* added argon atom in amorphous Ta36Si14N50, averaged over cells: r2SCAN meta-GGA (remark: not checked against measurements; one hop may have a higher saddle; the glass itself settled at a site, which makes this unsure; the chain of hops may not join up in DFT; leaves out a cell with no converged saddle; a learned potential made the glass) zero-point correction to the activation energy of diffusion -0.01 eV